With DD-PBE0 on HSE06 geometries, we obtain for a defect pair of a B-on-C substitution and a Ge-on-Si substitution in 4H-silicon carbide (4H polytype, charge 0, spin 1/2, on the hexagonal site of Si and the quasi-cubic site of C, about C1 symmetry, nucleus: Si with 4 C at 1.88 to 1.89 Å, 4.81 Å from the atom with the most spin) (remark: rough, as it's sensitive to the k-mesh; the isotropic part lacks core polarization) a ²⁹Si Fermi contact term of 9.60 MHz and an anisotropic HF interaction constant b for ²⁹Si (defined by A∥ = a + 2b) of -2.76 MHz.
With HSE, we obtain for interstitial H near the interface of amorphous La2O3 on amorphous HfO2 (1.2 Å into the amorphous La2O3 from interface 1, bonded to 1 O at charge +1, bonded to 3 La at charge -1) (remark: one site in one model) a total spin magnetization in charge state -1 of 0.00 μB, a nearest-neighbour distance of the H atom (H–La), q = -1 of 2.446 angstrom and an atomic charge of H in the intrinsic atomic orbital basis, charge state -1 of -0.31 e.